Within PBEsol, AlMn₂Zn (P4/mmm, tetragonal) is found to have a mixing energy relative to MnAl and MnZn in the Pm-3m structure of 8.065 meV/atom.